Calculated properties

At the r2SCAN meta-GGA level, V₁₂FeSn₃ (Pmmm, #47) shows a site moments (Fe) of -2.07 μB.

According to r2SCAN meta-GGA, Cs₃KTc₂O₈ (C2/m, #12) has a site moments (Tc) of 0.41 μB.

At the r2SCAN meta-GGA level, MoCrMnGa (F4̄3m, #216) shows a site moments (Mo) of -1.11 μB, a site moments (Cr) of 2.85 μB, a site moments (Mn) of 3.47 μB and a site moments (Ga) of -0.06 μB.

According to r2SCAN meta-GGA, Eu2P3O10 (Cm) has a site moments (Eu) of 6.37 μB.

According to r2SCAN meta-GGA, Y2Co2Ru (C2/c) has a site moments (Y) of -0.17 μB, a site moments (Co) of 1.56 μB and a site moments (Ru) of 0.76 μB.

According to r²SCAN+rVV10, Na₃PaPu₃Se₈ (R3̄m, #166) has a site moments (Pa) of 0.88 μB and a site moments (Pu) of 4.85 μB.

In experiments on MnNi3 (phase not stated), the ordered moment is 3.2 μB (for Mn, ordered alloy, approximate, neutron diffraction and magnetization). At the r2SCAN meta-GGA level, MnNi₃ (C2/m, #12) shows a site moments (Mn) of 3.56 μB.

At the r2SCAN meta-GGA level, Tl₃Mn₂CrS₆ (C2/m, #12) shows a site moments (Mn) of 3.85 μB and a site moments (Cr) of 2.83 μB.

According to r²SCAN+rVV10, RbSr₂PuBr₈ (P2/m, #10) has a site moments (Pu) of 4.80 μB.

According to r2SCAN meta-GGA, CaEuNCl (R3m, #160) has a site moments (Eu) of 6.65 μB and a site moments (N) of -0.11 μB.

At the r2SCAN meta-GGA level, PuZnAsO (R3̄m, #166) shows a site moments (Pu) of 4.35 μB, a site moments (As) of -0.04 μB and a site moments (O) of -0.04 μB.

According to r2SCAN meta-GGA, Y₃Pt (Pnma, #62) has a site moments (Pt) of 0.03 μB.

According to r2SCAN meta-GGA, NaLiRuF6 (C2/c) has a site moments (Ru) of 1.18 μB.

According to r²SCAN+rVV10, KNpTeSe (R3m, #160) has a site moments (Np) of 3.77 μB, a site moments (Te) of -0.05 μB and a site moments (Se) of -0.04 μB.

At the r²SCAN+U+rVV10 level, TlTiSn₂Cl₈ (P1̄, #2) shows a site moments (Ti) of 0.82 μB.

According to r2SCAN meta-GGA, Ce3NiSi3 (Imm2) has a site moments (Ni) of -0.17 μB.

At the r2SCAN meta-GGA level, K₆TcF₁₂ (P1̄, #2) shows a site moments (Tc) of 1.12 μB.

According to r²SCAN+U, Li₂BaNpF₈ (C2, #5) has a site moments (Np) of 2.62 μB.

According to r2SCAN meta-GGA, Ba₂PaZrO₆ (P4/mmm, #123) has a site moments (Pa) of 0.57 μB.

According to r2SCAN meta-GGA, Sr₂CaSn₂ (P4/mbm, #127) has a site moments (Sr) of 0.04 μB and a site moments (Ca) of 0.07 μB.

According to r2SCAN meta-GGA, Ce2NpN4 (Pbam) has a site moments (Ce) of 0.63 μB and a site moments (Np) of 1.55 μB.

According to r2SCAN meta-GGA, LiCa3PtO6 (R-3c) has a site moments (Pt) of 0.32 μB and a site moments (O) of 0.09 μB.

According to r2SCAN meta-GGA, BaSr₁₄La (P4/mmm, #123) has a site moments (Ba) of 0.10 μB and a site moments (La) of 0.20 μB.

According to r²SCAN+rVV10, Na₃Cr₂ZrTe₆ (C2/m, #12) has a site moments (Cr) of 3.49 μB and a site moments (Zr) of 0.16 μB.

According to r²SCAN+U, CaV(CO₃)₂ (R3̄, #148) has a site moments (V) of 2.29 μB.

At the r2SCAN meta-GGA level, Ni₃Rh₃Pt₂ (Pmmm, #47) shows a site moments (Pt) of 0.40 μB.

According to r²SCAN+U, Cs₂Cu₃CrF₁₂ (R3̄m, #166) has a site moments (Cr) of 2.32 μB.

According to r2SCAN meta-GGA, FeRuIrGe (F4̄3m, #216) has a site moments (Fe) of 3.34 μB, a site moments (Ru) of 0.77 μB and a site moments (Ir) of 0.47 μB.

At the r2SCAN meta-GGA level, Fe2RhSn (F-43m) shows a site moments (Rh) of 0.40 μB and a site moments (Sn) of -0.05 μB.

According to r2SCAN meta-GGA, K₂IrH₆ (Fm3̄m, #225) has a site moments (Ir) of 0.42 μB.

At the r2SCAN meta-GGA level, Nb₂VGa₂ (P4/mbm, #127) shows a site moments (Nb) of -0.20 μB and a site moments (V) of 0.80 μB.

According to r2SCAN meta-GGA, Sc₈NiCu₂ (C2/m, #12) has a site moments (Ni) of 0.49 μB.